Computed values

| crystal | space group | theory | average volume per atom [Å³ per atom] |
|---|---|---|---|
| ZnCuAuRh | F4̄3m, cubic | PET-OMAD-S (machine-learned potential) | 13.6 |